Computed values

HSE06 predicts that a (001)-oriented Mo$_{4}$TaTi$_{2}$W$_{2}$ surface (No. 12) (film thickness 13.4 Å) has a work function of 4.64 eV.
r2SCAN+SOC gives a neutral zinc-on-tellurium antisite (next to 2 Cd and 2 Mg) in CdMg$_{2}$Te$_{4}$Zn (No. 25) (32-atom cell, chemical potentials of the pure elements) a formation energy of 3.79 eV.